excess oxygen atom in a-Ta50N32O18, in one cell, at the highest saddle of the easiest endless path, with nearby atoms Ta 1.93, Ta 1.97, Ta 2.30, Ta 2.41 Å away, without zero-point energy by PBEsol on rescaled r2SCAN geometries (remark: not checked against measurements; the chain of hops may not join up in DFT; exchange with the host's own atoms wasn't searched, and may be easier; for H in metallic glasses such barriers are mostly above the measured ones; a learned potential made the glass) -> per-atom activation energy of the permeation coefficient with spin-triplet O2 gas as the reference -2.45 eV, diffusion barrier 2.00 eV
excess oxygen atom in a-TaC, single supercell, highest TS on the easiest percolation path, d(Ta) = 1.95, 1.96, 1.99 Å, w/o ZPE by PBEsol on rescaled r2SCAN geometries (remark: not checked against measurements; for H in metallic glasses such barriers are mostly above the measured ones; a learned potential made the glass) -> per-atom activation energy of the permeation coefficient with spin-triplet O2 gas as the reference -0.09 eV
excess oxygen atom in a-Ti35Si22N43, averaged over structural models, ZPE neglected by r2SCAN (remark: not checked against measurements; for H in metallic glasses such barriers are mostly above the measured ones; a learned potential made the glass) -> per-atom activation energy of the permeation coefficient with spin-triplet O2 gas as the reference -2.12 eV
excess oxygen atom in a-Mo2C, averaged over structural models, ZPE neglected by PBEsol on rescaled r2SCAN geometries (remark: not checked against measurements; for H in metallic glasses such barriers are mostly above the measured ones; a learned potential made the glass) -> per-atom activation energy of the permeation coefficient with spin-triplet O2 gas as the reference -0.16 eV, diffusion barrier 2.46 eV
excess oxygen atom in a-WSi2, in one cell, at the highest saddle of the easiest endless path, with nearby atoms Si 1.71, Si 1.77, Si 1.96, W 2.58 Å away, without zero-point energy by r2SCAN (remark: not checked against measurements; for H in metallic glasses such barriers are mostly above the measured ones; a learned potential made the glass) -> per-atom activation energy of the permeation coefficient with spin-triplet O2 gas as the reference -0.63 eV
an extra H atom in amorphous Pd80Si20, in one cell, at the highest saddle of the easiest endless path, with nearby atoms Pd 1.70, Pd 1.71, Pd 1.81 Å away, without zero-point energy by r2SCAN (remark: this method missed its lab check on diffusion barriers; for H in metallic glasses such barriers are mostly above the measured ones; a learned potential made the glass) -> overall activation barrier per atom for permeation from H2 in the gas phase 0.22 eV, diffusion barrier 0.37 eV
an extra F atom in amorphous TiN, in one cell, at the highest saddle of the easiest endless path, with nearby atoms Ti 1.94, Ti 2.05, N 2.16, Ti 2.25 Å away, without zero-point energy by r2SCAN (remark: not checked against measurements; a cell of the glass isn't fully settled; for H in metallic glasses such barriers are mostly above the measured ones; a learned potential made the glass) -> overall activation barrier per atom for permeation from F2 in the gas phase -1.43 eV
excess fluorine atom in a-Ru50Ta50, in one cell, at the highest saddle of the easiest endless path, with nearby atoms Ta 2.09, Ta 2.18, Ta 2.18, Ru 2.20 Å away, without zero-point energy by RPBE on rescaled r2SCAN geometries (remark: not checked against measurements; for H in metallic glasses such barriers are mostly above the measured ones; a learned potential made the glass) -> overall activation barrier per atom for permeation from F2 in the gas phase 0.28 eV, diffusion barrier 1.64 eV
excess oxygen atom in a-Ru37Ta37N26, in one cell, at the highest saddle of the easiest endless path, with nearby atoms Ta 2.02, Ru 2.03, Ru 2.05, Ta 2.16, Ta 2.53 Å away, without zero-point energy by RPBE on rescaled r2SCAN geometries (remark: not checked against measurements; for H in metallic glasses such barriers are mostly above the measured ones; a learned potential made the glass) -> per-atom activation energy of the permeation coefficient with spin-triplet O2 gas as the reference -0.41 eV, diffusion barrier 2.27 eV
excess oxygen atom in a-W2N, in one cell, at the highest saddle of the easiest endless path, with nearby atoms W 1.92, W 1.94, W 2.19, W 2.23 Å away, without zero-point energy by RPBE on rescaled r2SCAN geometries (remark: not checked against measurements; a cell of the glass isn't fully settled; for H in metallic glasses such barriers are mostly above the measured ones; a learned potential made the glass) -> per-atom activation energy of the permeation coefficient with spin-triplet O2 gas as the reference 0.30 eV, diffusion barrier 3.16 eV
an extra N atom in amorphous TiSi, in one cell, at the highest saddle of the easiest endless path, with nearby atoms Si 1.77, Ti 2.00, Ti 2.04, Ti 2.16, Ti 2.34 Å away, without zero-point energy by RPBE on rescaled r2SCAN geometries (remark: not checked against measurements; for H in metallic glasses such barriers are mostly above the measured ones; a learned potential made the glass) -> overall activation barrier per atom for permeation from N2 in the gas phase 0.51 eV, diffusion barrier 2.17 eV
an extra O atom in amorphous Ti42Si8N50, in one cell, at the highest saddle of the easiest endless path, with nearby atoms Ti 2.01, Si 2.02, Ti 2.03 Å away, without zero-point energy by r2SCAN (remark: not checked against measurements; for H in metallic glasses such barriers are mostly above the measured ones; a learned potential made the glass) -> per-atom activation energy of the permeation coefficient with spin-triplet O2 gas as the reference -2.67 eV, diffusion barrier 2.03 eV
excess hydrogen atom in a-Ti35Si22N43, in one cell, at the highest saddle of the easiest endless path, with nearby atoms Si 1.63, Si 1.82, N 2.33 Å away, without zero-point energy by RPBE on rescaled r2SCAN geometries (remark: not checked against measurements; for H in metallic glasses such barriers are mostly above the measured ones; a learned potential made the glass) -> overall activation barrier per atom for permeation from H2 in the gas phase 1.30 eV, diffusion barrier 1.45 eV
excess chlorine atom in a-Ti42Si8N50, in one cell, at the highest saddle of the easiest endless path, with nearby atoms Si 2.08, Ti 2.35, Ti 2.67, Ti 2.73 Å away, without zero-point energy by PBEsol on rescaled r2SCAN geometries (remark: not checked against measurements; the glass itself settled at a saddle, which makes this unsure; for H in metallic glasses such barriers are mostly above the measured ones; a learned potential made the glass) -> overall activation barrier per atom for permeation from Cl2 in the gas phase 1.84 eV
excess hydrogen atom in a-WSi2, single supercell, highest TS on the easiest percolation path, d(W) = 1.81, 1.82, 1.86 Å, w/o ZPE by RPBE on rescaled r2SCAN geometries (remark: not checked against measurements; the chain of hops may not join up in DFT; for H in metallic glasses such barriers are mostly above the measured ones; a learned potential made the glass) -> overall activation barrier per atom for permeation from H2 in the gas phase 1.10 eV, diffusion barrier 0.99 eV
an extra H atom in amorphous TiSi, mean over cells, without zero-point energy by r2SCAN (remark: not checked against measurements; for H in metallic glasses such barriers are mostly above the measured ones; a learned potential made the glass) -> overall activation barrier per atom for permeation from H2 in the gas phase 0.65 eV, diffusion barrier 1.15 eV
excess hydrogen atom in a-Ru50Ta50, single supercell, highest TS on the easiest percolation path, d(Ta) = 1.83, 1.85, 1.88 Å, w/o ZPE by PBEsol on rescaled r2SCAN geometries (remark: the same calculation in r2SCAN missed its lab check on diffusion barriers; for H in metallic glasses such barriers are mostly above the measured ones; a learned potential made the glass) -> overall activation barrier per atom for permeation from H2 in the gas phase 0.17 eV, diffusion barrier 0.61 eV
excess hydrogen atom in a-Ti35Al15N50, averaged over structural models, ZPE neglected by r2SCAN (remark: not checked against measurements; one hop may have a higher saddle; for H in metallic glasses such barriers are mostly above the measured ones; a learned potential made the glass) -> overall activation barrier per atom for permeation from H2 in the gas phase 1.38 eV, diffusion barrier 2.05 eV
an extra F atom in amorphous MoN, in one cell, at the highest saddle of the easiest endless path, with nearby atoms Mo 2.07, Mo 2.13, N 2.26, N 2.30, N 2.35, Mo 2.40, Mo 2.56 Å away, without zero-point energy by RPBE on rescaled r2SCAN geometries (remark: not checked against measurements; for H in metallic glasses such barriers are mostly above the measured ones; a learned potential made the glass) -> overall activation barrier per atom for permeation from F2 in the gas phase -0.09 eV
excess nitrogen atom in a-Ta4N5, in one cell, at the highest saddle of the easiest endless path, with nearby atoms N 1.47, Ta 2.04, Ta 2.20, Ta 2.32, Ta 2.49 Å away, without zero-point energy by r2SCAN (remark: not checked against measurements; exchange with the host's own atoms wasn't searched, and may be easier; for H in metallic glasses such barriers are mostly above the measured ones; a learned potential made the glass) -> overall activation barrier per atom for permeation from N2 in the gas phase 2.20 eV, diffusion barrier 3.98 eV
excess fluorine atom in a-Ti42Si8N50, averaged over structural models, ZPE neglected by r2SCAN (remark: not checked against measurements; for H in metallic glasses such barriers are mostly above the measured ones; a learned potential made the glass) -> overall activation barrier per atom for permeation from F2 in the gas phase -2.05 eV
excess nitrogen atom in a-Ti42Si8N50, in one cell, at the highest saddle of the easiest endless path, with nearby atoms Ti 1.89, Ti 1.99, Si 2.21 Å away, without zero-point energy by r2SCAN (remark: not checked against measurements; exchange with the host's own atoms wasn't searched, and may be easier; for H in metallic glasses such barriers are mostly above the measured ones; a learned potential made the glass) -> overall activation barrier per atom for permeation from N2 in the gas phase 1.32 eV
an extra O atom in amorphous Ta36Si14N50, mean over cells, without zero-point energy by PBEsol on rescaled r2SCAN geometries (remark: not checked against measurements; one hop may have a higher saddle; the chain of hops may not join up in DFT; a cell of the glass isn't fully settled; leaves out a cell with no converged saddle; for H in metallic glasses such barriers are mostly above the measured ones; a learned potential made the glass) -> per-atom activation energy of the permeation coefficient with spin-triplet O2 gas as the reference -1.62 eV
excess hydrogen atom in a-TaN, in one cell, at the highest saddle of the easiest endless path, with nearby atoms N 1.31, Ta 1.90, Ta 2.38 Å away, without zero-point energy by r2SCAN (remark: not checked against measurements; for H in metallic glasses such barriers are mostly above the measured ones; a learned potential made the glass) -> overall activation barrier per atom for permeation from H2 in the gas phase 1.27 eV, diffusion barrier 1.83 eV
excess fluorine atom in a-Ta4N5, averaged over structural models, ZPE neglected by RPBE on rescaled r2SCAN geometries (remark: not checked against measurements; an unconverged hop may be higher; for H in metallic glasses such barriers are mostly above the measured ones; a learned potential made the glass) -> overall activation barrier per atom for permeation from F2 in the gas phase -0.83 eV
excess hydrogen atom in a-Pd78Cu6Si16, in one cell, at the highest saddle of the easiest endless path, with nearby atoms Cu 1.67, Pd 1.70, Pd 1.76 Å away, without zero-point energy by r2SCAN (remark: this method missed its lab check on diffusion barriers; for H in metallic glasses such barriers are mostly above the measured ones; a learned potential made the glass) -> overall activation barrier per atom for permeation from H2 in the gas phase 0.08 eV, diffusion barrier 0.30 eV
an extra C atom in amorphous W2N, mean over cells, without zero-point energy by r2SCAN (remark: not checked against measurements; for H in metallic glasses such barriers are mostly above the measured ones; a learned potential made the glass) -> activation energy of permeation (per atom, from diamond) 2.04 eV
excess hydrogen atom in a-Cu50Zr50, single supercell, highest TS on the easiest percolation path, d(Zr) = 1.95, 1.97, 2.00 Å, w/o ZPE by PBEsol on rescaled r2SCAN geometries (remark: the same calculation in r2SCAN missed its lab check on diffusion barriers; for H in metallic glasses such barriers are mostly above the measured ones; a learned potential made the glass) -> overall activation barrier per atom for permeation from H2 in the gas phase -0.53 eV, diffusion barrier 0.45 eV
an extra B atom in amorphous MoN, in one cell, at the highest saddle of the easiest endless path, with nearby atoms N 1.97, Mo 2.02, Mo 2.04, Mo 2.25, Mo 2.25, Mo 2.55 Å away, without zero-point energy by r2SCAN (remark: not checked against measurements; for H in metallic glasses such barriers are mostly above the measured ones; a learned potential made the glass) -> activation energy of permeation (per atom, from α-rhombohedral B) 2.33 eV, diffusion barrier 3.24 eV
an extra N atom in amorphous WSi2, mean over cells, without zero-point energy by RPBE on rescaled r2SCAN geometries (remark: not checked against measurements; for H in metallic glasses such barriers are mostly above the measured ones; a learned potential made the glass) -> overall activation barrier per atom for permeation from N2 in the gas phase 1.62 eV, diffusion barrier 1.93 eV
excess hydrogen atom in a-MoN, in one cell, at the highest saddle of the easiest endless path, with nearby atoms N 1.63, Mo 1.76, Mo 1.95, Mo 2.18 Å away, without zero-point energy by PBEsol on rescaled r2SCAN geometries (remark: not checked against measurements; for H in metallic glasses such barriers are mostly above the measured ones; a learned potential made the glass) -> overall activation barrier per atom for permeation from H2 in the gas phase 0.86 eV, diffusion barrier 1.30 eV
excess oxygen atom in a-Ti35Al15N50, averaged over structural models, ZPE neglected by PBEsol on rescaled r2SCAN geometries (remark: not checked against measurements; the glass itself settled at a saddle, which makes this unsure; leaves out a cell with no converged saddle; for H in metallic glasses such barriers are mostly above the measured ones; a learned potential made the glass) -> per-atom activation energy of the permeation coefficient with spin-triplet O2 gas as the reference -1.59 eV